Simulation summary

* mercury zinc telluride (Hg$_{2}$ZnTe$_{3}$) (space group Imm2): rSCAN (remark: doubtful: it includes the strain energy of another functional's geometry) enthalpy of formation -0.33 eV per atom